Calculated properties

* TiZr2Pb3O9 (space group Amm2), biaxial ε∥ = -3%, (100) plane: r2SCAN meta-GGA a 4.158 Å, lattice constant b 16.90 Å, c-axis length 5.744 Å, D_calc 8.197 g/cm3, average nearest-neighbor distance ⟨dNN⟩ 2.058 Å, shortest Pb–neighbor distance in the first coordination shell 2.384 Å
* TiWO5 (space group Pmn21), +1% uniaxial strain along [010]: DFT (PBE) a 3.798 Å, lattice constant b 3.979 Å, c-axis length 12.62 Å, D_calc 5.426 g/cm3, average nearest-neighbor distance ⟨dNN⟩ 1.803 Å, shortest O–neighbor distance in the first coordination shell 1.682 Å